crystal & space group & system & theory & remark & calculated bandgap energy [eV] & experiment \\
\hline
CuIr3 & Cmmm & +2.4% uniaxial strain along [100] & TASK & - & 0.00 & - \\
IrRh & R-3m & - & BEEF-vdW & - & 0.00 & - \\
Ba$_3$In$_2$As$_4$ & C2/c & - & LDA & - & 0.55 & - \\
GeTiO$_4$ & Cc & +2% (100) biaxial strain, out-of-plane dimension fixed & evGW0@PBEsol & - & 7.36 & - \\
Ba$_4$B$_2$O$_6$BrCl & P3m1 & - & r2SCAN+D3(BJ)-ATM & - & 3.93 & - \\
LuAs2O4Cl & P4/mmm & - & HSE06 & - & 1.37 & - \\
HfTa$_2$W$_3$ & Amm2 & - & r²SCAN & - & 0.00 & - \\
wurtzite GaN & P6$_3$mc & (11-20) in-plane biaxial strain of +3% & AM05 & - & 1.48 & unstrained GaN (2H, P63mc): band gap = 3.39 eV (300 K) \\
Ti6Al2As & P-62m & on the lattice of Ti6Ga2As & r²SCAN & - & 0.00 & - \\
ordered Ba$_{0.5}$Sr$_{0.5}$HfO$_{3}$ & R3 & - & HSE06 & - & 6.05 & - \\
CsRbLi$_2$Mg$_2$O$_4$ & Cm & - & PBEsol & - & 3.34 & - \\
1T-SnS$_2$ & - & - & r2SCAN+rVV10 & - & 1.73 & band gap = 2.2 eV (2H, indirect) \\
CdZnSn$_2$As$_4$ & I-4 & 3 GPa & HSE06 & - & 0.69 & - \\
Li$_2$ReBr$_4$Cl$_2$ & P-1 & - & rVV10 & not the ground state & 0.80 & - \\
Mg$_2$SCl$_2$ & P-3m1 & - & HSE06+D3(BJ) & - & 5.19 & - \\
ZnTe & P6$_3$mc & - & RS-DDH & - & 2.09 & ZnTe (F-43m): band gap = 2.26 eV (298 K) \\